When NiGe2 (nickel digermanide) (Pnnm) is calculated with r2SCAN+rVV10, the atomic volume is 15.2 Å^3/atom. When PdPtZn2O4 (R-3m) (superlattice with 1/1 periodicity) is calculated with DFT-PBEsol, the atomic volume is 11.4 Å^3/atom.